Simulation summary

- VAu3 in I4/mmm: DFT-r2SCAN (remark: not the ground state) net magnetic moment 0.66 μB/atom
- W2Mo2Ru3Pt in Cmm2: PET-OMat-S (machine-learned potential) formation energy -0.07 eV/atom
- ordered Hg0.25Cd0.75Se in P-43m, #215: r²SCAN-L volume 29.6 Å³/atom
- InSnSb in F-43m, on the lattice of AgSnSb: DFT-HSE06 computed band gap 0.00 eV
- intermetallic Ag8CuNi in Cmmm, #65, +3% biaxial strain in the (001) plane, other dimensions held: DFT-PBEsol (remark: without LO-TO splitting) highest zone-center phonon frequency 185 cm-1
- ordered Si0.5Sn0.5 in P-6m2, #187, +1% biaxial strain in the (0001) plane: PET-OMAD-S (machine-learned potential) mean lattice thermal conductivity at 300 K 32.64 W/(m K), lattice thermal conductivity across the c axis at 300 K 34.64 W/(m K), lattice thermal conductivity along the c axis at 300 K 28.64 W/(m K), mean lattice thermal conductivity at 300 K with a single isotope of each element 37.43 W/(m K)
- ordered PbS0.6Se0.4 in R-3m, #166, -4.5% uniaxial strain along [0001]: SevenNet-l3i5 (machine-learned potential) energy relative to the unstrained cell 7.071 meV/atom, uniaxial stress, positive in tension -1.702 GPa
- YTi2N3 in P-3m1: PET-OMat-S (machine-learned potential) elastic constant C44 163.9 GPa, Poisson's ratio (Hill average) 0.227, longitudinal speed of sound in a polycrystal 8.529 km/s, transverse speed of sound in a polycrystal 5.071 km/s, elastic Debye temperature 751.0 K
- HfRhNiCu in Pmmm: HSEsol lowest optical phonon at the zone centre (negative if imaginary) 129.3 cm⁻¹
- intermetallic MgMoCu2 in P4/mmm, #123: DFT-PBEsol (remark: without LO-TO splitting) highest zone-center phonon frequency 268 cm-1
- Zn3MgSeSTe2 in Pm, #6: DFT-r2SCAN volume 25.7 Å³/atom
- NiAu2In4 in R-3m: DFT-r2SCAN volume 21.4 Å³/atom
- ordered Mg0.5Cd0.5Se in P-4m2, #115, +1.5% biaxial strain in the (100) plane: DFT-r2SCAN lattice constant c 12.22 Å, density 4.371 g/cm³, mean distance to the nearest neighbour 2.617 Å, shortest distance from Mg to its first shell of neighbours 2.585 Å, longest distance from Mg to its first shell of neighbours 2.607 Å, strain normal to the (100) plane -1.365 %
- intermetallic LiMoOsAl in F-43m, #216, +2.4% biaxial strain in the (001) plane: DFT-PBEsol volume 13.9 Å³/atom
- Ag2Cu3 in C2/m: r²SCAN+rVV10 density of states within about 0.2 eV of the Fermi level 0.272 states/eV per atom
- rubidium calcium magnesium antimonide Rb2CaMgSb2 in P-4m2, #115: DFT-HSE06 (remark: doubtful: it includes the strain energy of another functional's geometry) formation energy -0.78 eV/atom
- InAl2B2N5 in Imm2, +1.5% uniaxial strain along [001]: SOGGA11 volume 9.1 Å³/atom
- La4S2TeSeH4 in C2/m, +2.4% biaxial strain in the (001) plane: mBEEF energy relative to the unstrained cell 9.574 meV/atom, mean in-plane stress, positive in tension 3.211 GPa
- SrGe2BrCl5 in Cm: r²SCAN+rVV10 mean electron effective mass 0.72 m_e
- cobalt gallium boride Co3Ga2B2 in Cmmm, #65: DFT-r2SCAN computed band gap 0.00 eV
- intermetallic HfZr2Ag in P4/mmm, #123: PET-OMat-S (machine-learned potential) (remark: without LO-TO splitting) highest zone-center phonon frequency 180 cm-1
- Ta4Mo in I4/m: DFT-HSE06 (remark: doubtful: it includes the strain energy of another functional's geometry) formation energy -0.12 eV/atom
- Sc3Se2S in Immm, #71, +2% uniaxial strain along [001], other dimensions held: DFT-PBEsol lowest optical phonon at the zone centre (negative if imaginary) 85.61 cm⁻¹
- intermetallic MgZrRu4 in F-43m, #216, +2% biaxial strain in the (001) plane: DFT-HSE06 (remark: without LO-TO splitting) highest zone-center phonon frequency 302 cm-1
- intermetallic Ag3CuAl4 in P4/mmm, #123, on the lattice of Ru3CuAl4: r²SCAN+SOC computed band gap 0.00 eV
- intermetallic CrSn4 in Im-3m, #229: HISS computed band gap 0.00 eV
- lithium scandium gallium sulfide Li2ScGaS4 in I-4, #82: r²SCAN+D3(BJ)-ATM computed band gap 3.11 eV
- cesium thallium iodide CsTlI2 in R3m, #160: DFT-r2SCAN volume 50.7 Å³/atom
- strontium titanate (SrTiO3) in R-3c, #167: DD-RSH-CAM computed band gap 4.26 eV; vs measured: SrTiO3 (perovskite, Pm-3m): band gap = 3.1 eV (indirect)
- intermetallic BaAl4 in I4/mmm, #139: PET-OMAD-S (machine-learned potential) elastic constant C44 23.22 GPa, Poisson's ratio (Hill average) 0.280, longitudinal speed of sound in a polycrystal 4.873 km/s, transverse speed of sound in a polycrystal 2.693 km/s, elastic Debye temperature 314.4 K
- Sr2AsBr in R-3m, #166, +2.4% biaxial strain in the (0001) plane: PBE0 computed band gap 2.71 eV
- Mg2Zn2SSe3 in Pmm2: PET-MAD-S 1.6 (machine-learned potential) volume 23.6 Å³/atom